Calculated properties

An O atom (bonded to 2 In and 2 Zn; 4.00 Å from the defect) at interstitial H (charge -1; as H on metal; nearest metals Zn at 1.6 Å, In at 1.9 Å, Zn at 2.1 Å, Zn at 2.6 Å and Zn at 3.2 Å) in amorphous indium-zinc oxide (1:2 In:Zn) was studied in HSE06 on r²SCAN geometries (remark: such values missed their lab check; a learned potential made the glass; usually not the lowest form at this charge), where its quadrupole coupling C_Q of ¹⁷O equals 2.05 MHz. Within rev-vdW-DF2, the tin sulfide SnS2 (P-3m1) (1T polytype, uniaxial tension along [2-1-10], all other stress components relaxed) is found to have a true tensile stress (at 1% tensile strain) of 1.05 GPa, a true tensile stress (at 2.5% tensile strain) of 2.46 GPa, a true tensile stress (at 5% tensile strain) of 4.46 GPa, a true tensile stress (at 7.5% tensile strain) of 6.05 GPa, a true tensile stress (at 10% tensile strain) of 7.30 GPa and a true tensile stress (at 12.5% tensile strain) of 8.28 GPa.